Computed values

Task: estimate the DFT (r2SCAN) result for monoclinic Y₅SiTe₅ (C2/m, No. 12).
Answer: average volume per atom 31.1 Å^3/atom

Task: estimate the hybrid DFT (HSE06) result for a neutral Zn vacancy (site 3 of 5) in Sr2IrZn7 (P-4m2) (30-atom cell).
Answer: electronic DOS in a window of about ±0.4 eV centered on the Fermi energy 0.405 states/eV per atom

Q: What does DFT-PBEsol give for a slab model of the (100) surface of intermetallic CaPd₄In₂ (approximately 12 Å thick, indexed in the ordered unit cell, with Mg on the outermost Ca sites)?
A: The calculated electronic band gap is 0.00 eV.

Q: What does DFT (r2SCAN) give for the (110) surface of cubic dipalladium silicide (Pd₂Si) (Fm-3m, No. 225) (12.0 Å thick film)?
A: The calculated electronic band gap is 0.00 eV.
In experiments on bulk Pd2Si (P-62m), the band gap is 0 eV (a metal, no gap).

Task: estimate the DFT (r2SCAN) result for the (0001) surface of Sc4Pd2Al (R-3m) (22.0 Å film).
Answer: electronic DOS in a window of about ±0.2 eV centered on the Fermi energy 0.642 states/eV per atom

Task: estimate the hybrid DFT (HSE06) result for the monoclinic iron rhodium sulfide FeRhS₄ (010) surface (P2₁/c, No. 14) (11.0 Å thick film) (remark: doubtful).
Answer: calculated electronic band gap 0.96 eV

Task: estimate the r2SCAN+rVV10 result for monoclinic ordered SrTe₁.₅Se₁.₅ (Cm, No. 8).
Answer: average volume per atom 28.8 Å^3/atom

Task: estimate the DFT-PBEsol result for hexagonal intermetallic HfNi₆Zn (P-6m2, No. 187).
Answer: single-crystal elastic constant C13 135.3 GPa, single-crystal elastic constant C33 335.0 GPa, single-crystal elastic constant C44 57.75 GPa, maximum local spin moment 0.073 μB, polycrystalline Poisson's ratio ν (Hill average) 0.354 and speed of sound (longitudinal, polycrystalline) 5.150 km/s

Q: What does DFT (r2SCAN) give for a neutral Zn vacancy in Zr2MnZn (P4/mmm) (32-atom cell, from the pure elements)?
A: The formation enthalpy is 1.57 eV.

Q: What does hybrid DFT (HSE06) give for the hexagonal titanium zinc arsenide Ti₆ZnAs₂ (10-10) surface (P-62m, No. 189) (11.9 Å thick film)?
A: The electronic DOS in a window of about ±0.2 eV centered on the Fermi energy is 0.607 states/eV per atom.

Q: What does PET-OMat-S (machine-learned potential) give for orthorhombic CuAlSeTe (I2₁2₁2₁, No. 24)?
A: The formation energy is -0.46 eV/atom.

Q: What does DFT (r2SCAN) give for hexagonal intermetallic Ag₃ZnIn₃ (P6₃/mmc, No. 194)?
A: The electronic DOS in a window of about ±0.4 eV centered on the Fermi energy is 0.307 states/eV per atom.